Compound & Case & Theory & Remark & Segregation-induced change in GB specific resistance [fΩ m²] & Sharvin-corrected specific resistance [fΩ m²] & Mean electron reflectivity [%] & Area-normalised Landauer conductance, G/A [×10¹⁵ S/m²] \\
\hline
Zn at the Σ3 (111)[1-10] symmetric tilt grain boundary (coherent twin) in fcc Cu & substituting for Cu, 1.51 solute atoms per nm² & r2SCAN + Landauer transport & this method missed its lab check on pure metals' clean boundaries; the solute hardly binds there; the solute's site lies off the boundary plane; may not be converged & -0.0057 & 0.0194 & 2.12 & 1.092 \\
Sc at the Σ7 (21-30) symmetric tilt boundary about [0001] in hcp Ru & substituting for Ru, 1.64 solute atoms per nm² & r2SCAN + Landauer transport & this method missed its lab check on pure metals' clean boundaries; may not be converged & 0.143 & 0.719 & 51.3 & 0.7140 \\
Si solute at the Σ5(001) twist GB in bcc Mo & substituting for Mo, 2.01 solute atoms per nm² & LAK + Landauer transport & the same calculation in r2SCAN missed its lab check on pure metals' clean boundaries; may not be converged & -0.030 & 1.16 & 58.2 & 0.5001 \\